First-principles data

## TbAgAs2 [#62]
DFT-r2SCAN results
band centre from the Fermi level (filled shells, As 4p): -2.94 eV

## Zr2SnP [#160]
DFT-r2SCAN results
electrons per atom (filled shells, Zr 4d): 3.2
band centre from the Fermi level (filled shells, Zr 4d): -2.64 eV
electrons per atom (filled shells, Sn 5s): 1.4
band centre from the Fermi level (filled shells, Sn 5s): -7.56 eV
electrons per atom (filled shells, Sn 5p): 2.8
band centre from the Fermi level (filled shells, Sn 5p): -2.58 eV

## Sc4PdZn2Ga [R-3m]
DFT-r2SCAN results
colour CIELAB (L*): 73
colour CIELAB (a*): 3
colour CIELAB (b*): 2
colour CIELAB (C*): 4

## LaIrAsO [P4/nmm]
DFT-r2SCAN results
shear modulus: 59.6 GPa
Young's modulus: 152 GPa
Poisson ratio: 0.27
density: 9.65 g/cm³
hydrostatic bulk modulus: 106 GPa
universal anisotropy index: 0.61

## Rb2MoBr2F4 [#139]
r2SCAN+U+rVV10 results
energy of formation: -2.46 eV per atom

## LiAlO2 [I41/amd]
DFT-HSE06 results
calculated band gap: 8.10 eV

## C14H15NO [#2]
r2SCAN+rVV10 results
nearest neighbours (C–H): 1.08 Å
nearest neighbours (C–C): 1.35 Å
nearest neighbours (C–O): 1.38 Å
nearest neighbours (C–N): 1.45 Å

## Sc6Pt5Ag [#71]
DFT-r2SCAN results
interband ε2 (0.5 eV): 73
interband ε2 (0.75 eV): 27
interband ε2 (1 eV): 15
interband ε2 (1.25 eV): 9.4
interband ε2 (1.5 eV): 8.4
interband ε2 (2 eV): 5.5